First-principles data

Within r²SCAN+rVV10, TaAu2AgTe4 (P-42m, no. 111) is found to have a crystal density of 8.10 g cm⁻³, an E_compound − E_competing phases of 15 meV/atom and a cohesive energy of 3.84 eV atom⁻¹.
Within r²SCAN+rVV10, ThGaBaN3 (C2/c, no. 15) is found to have a cell volume per atom of 16 Å³ per atom.
Within DFT-r2SCAN, a (101)-oriented Ga2AgKO4 surface (Pc, no. 7) is found to have an E_surf of 0.9 J/m2.
Within DFT (LDA), the (01-15) surface of RbTiO2 (R-3m) is found to have an E_surf of 0.7 J/m2.